Computed values

| Compound | Case | Theory | Remark | Result |
|---|---|---|---|---|
| amorphous SiOCN with 11 at.% H (Si40O40N18C10H14 model) | one CO molecule, at one cell's lowest site, centred 2.73 Å from the nearest atom of the undisturbed glass, closest contact O to H 2.47 Å, at rest | r2SCAN+rVV10 | the glass is a bond-switching model; for the intact gas, which may also react with the glass | atoms-in-molecules (AIM) net molecular charge -0.01 e; bond length of the molecule 1.138 angstrom; maximum host-atom displacement 0.09 angstrom; ΔE_strain of the amorphous host 0.00 eV |
| phosphosilicate glass with one P to eight Si (modelled as Si32P4O74) | one CO molecule, at one cell's bottleneck, in a ring of 8 Si and 8 O atoms, centred 1.76 Å from the nearest atom of the undisturbed glass, closest contact C to O 2.41 Å, at the transition state | r2SCAN+rVV10 | the glass is a bond-switching model | atoms-in-molecules (AIM) net molecular charge -0.03 e; bond length of the molecule 1.141 angstrom; maximum host-atom displacement 0.97 angstrom; ΔE_strain of the amorphous host 0.75 eV |
| glassy SiO2 | one H2 molecule, at one cell's bottleneck, in a ring of 6 Si and 6 O atoms, centred 2.3 Å from the nearest atom of the undisturbed glass, closest contact H to O 2.42 Å, at the transition state | r2SCAN+rVV10 | a learned potential made the glass | atoms-in-molecules (AIM) net molecular charge 0.01 e; bond length of the molecule 0.739 angstrom; maximum host-atom displacement 0.24 angstrom; ΔE_strain of the amorphous host 0.04 eV |
| amorphous SiBCN with 8 at.% H (Si28B24N54C8H10 model) | one CH4 molecule, at one cell's lowest site, centred 2.61 Å from the nearest atom of the undisturbed glass, closest contact H to H 2.04 Å, at rest | r2SCAN+rVV10 | the glass is a bond-switching model; bonds of the glass change; for the intact gas, which may also react with the glass; counted from a lower form of the glass | atoms-in-molecules (AIM) net molecular charge -0.02 e; greatest distance between bonded atoms of the molecule 1.091 angstrom; maximum host-atom displacement 1.24 angstrom; ΔE_strain of the amorphous host 0.03 eV |
| organosilicate glass (SiCOH) with one methyl group to three Si (modelled as Si30C10O55H30) | one triplet O2 molecule, at one cell's lowest site, centred 2.56 Å from the nearest atom of the undisturbed glass, closest contact O to H 2.65 Å, at rest | r2SCAN+rVV10 | the glass is a bond-switching model; the search can miss sites where the gas takes an electron or reacts | atoms-in-molecules (AIM) net molecular charge -0.01 e; spin moment on the molecule normalized to the free-molecule value 1; bond length of the molecule 1.226 angstrom; maximum host-atom displacement 1.83 angstrom; ΔE_strain of the amorphous host 0.00 eV |
| a-C:H network whose H atomic fraction is 36% (represented by C96H54) | one HF molecule, at one cell's lowest site, centred 2.38 Å from the nearest atom of the undisturbed glass, closest contact H to C 2.12 Å, at rest | r2SCAN+rVV10 | the glass is a bond-switching model | atoms-in-molecules (AIM) net molecular charge -0.08 e; bond length of the molecule 0.959 angstrom; maximum host-atom displacement 0.07 angstrom; ΔE_strain of the amorphous host 0.01 eV |
| porous OSG (SiCOH) network of composition Si27C18O45H54 with three Si atoms for every two methyl groups | one NH3 molecule, at one cell's lowest site, centred 2.47 Å from the nearest atom of the undisturbed glass, closest contact H to O 2.39 Å, at rest | r2SCAN+rVV10 | the glass is a bond-switching model | atoms-in-molecules (AIM) net molecular charge 0.01 e; greatest distance between bonded atoms of the molecule 1.021 angstrom; maximum host-atom displacement 0.28 angstrom; ΔE_strain of the amorphous host 0.03 eV |
| glassy Ga2O3 | one H2 molecule, at one cell's bottleneck, in a ring of 5 Ga and 5 O atoms, centred 1.68 Å from the nearest atom of the undisturbed glass, closest contact H to O 1.93 Å, at the transition state | r2SCAN+rVV10 | a learned potential made the glass; bonds of the glass change; for the intact gas, which may also react with the glass | atoms-in-molecules (AIM) net molecular charge -0.02 e; bond length of the molecule 0.739 angstrom; maximum host-atom displacement 1.25 angstrom; ΔE_strain of the amorphous host 1.00 eV; residual deformation energy of the host after guest removal 0.20 eV |